Computed values

| compound | system | functional | remark | result |
|---|---|---|---|---|
| rock-salt MgO with 4 Be for Mg in 16 formula units | one quasi-random cell, (001) film clamped to the lattice of TiN, space group P1, pseudocubic axes a ≤ b, single domain at 0 K and fixed strain | DFT (PBEsol) | the same calculation in r2SCAN+rVV10 missed its lab check; r2SCAN+rVV10 misses the rise in permittivity seen in real (Be,Mg)O films | lowest principal static permittivity 9.30; middle principal static permittivity 9.78; highest principal static permittivity 11.9 |
| amorphous phase of In-Ga-Zn-O with 3:1:2 cation stoichiometry | Zn atom (bonded to 4 O; 3.30 Å from the defect) at interstitial H (charge -1; as H on metal; nearest metals Ga at 1.6 Å, Zn at 2.1 Å, In at 3.1 Å, Zn at 3.2 Å and In at 3.3 Å) | HSE06 on r2SCAN geometries | such values missed their lab check; a learned potential made the glass; usually not the lowest form at this charge; includes a lasting rearrangement of the glass | quadrupole coupling C_Q of ⁶⁷Zn -7.6 MHz |